- Au2 C4 K1 Rb1 (space group P-4m2): HSE06 (remark: doubtful: it includes the strain energy of another functional's geometry) E_mix (ref. KAuC2 and RbAuC2, both P42/mmc) -0.626 meV per atom